| crystal | symmetry | system | method | remark | substitution energy [eV] |
|---|---|---|---|---|---|
| GaPtV6 | No. 200 | Zn_Ga defect, 1-in-4 replacement | r2SCAN+SOC | - | 0.9 |
| Zn5PdSr2 | No. 11 | Cu_Zn defect (3-fold site), 1-in-20 replacement | DFT-PBEsol | - | 0.4 |
| chalcopyrite AlCuSe2 | No. 122 | As_Cu defect, 1-in-10 replacement | PBEsol+D3(BJ) | doubtful: it includes the strain energy of another functional's geometry | 1.9 |
| PdTa | No. 129 | Lu_Pd defect, 1-in-16 replacement | DFT (r2SCAN) | - | 2.0 |
| InP | - | Re_In defect, 1-in-16 replacement | DFT (LDA) | - | 2.2 |
| PtPd3Ge2 | No. 15 | Si_Ge defect, 1-in-8 replacement | hybrid DFT (HSE06) | doubtful: it includes the strain energy of another functional's geometry | -0.5 |
| KO2Cl | Cmcm | Se substituting for Cl, 1 in 8 | r2SCAN+D3(BJ)-ATM | - | -1.7 |
| LiNbO3-type TiZnO3 | No. 161 | Mo_Ti defect, 1-in-8 replacement | r2SCAN-L | doubtful: it includes the strain energy of another functional's geometry | 4.3 |